Calculated properties

formula, system, functional, remark, isotropic O-17 hyperfine coupling of the atom with the most spin (charge state +1) [MHz]
O_i near a-Al₂O₃ on β-Ga₂O₃(2̄01), "0.7 Å into the β-Ga2O3 from interface 1, bonded to 3 Ga at charge +1, bonded to 3 Ga at charge -2", DFT-HSE06, one site in one model; the defect moves or rebonds away from this site; this method missed its lab check, -43.7